| formula | symmetry | method | calculated band gap [eV] |
|---|---|---|---|
| Li2C2N2TeSe | P3m1 | hybrid DFT (HSE06) | 4.07 |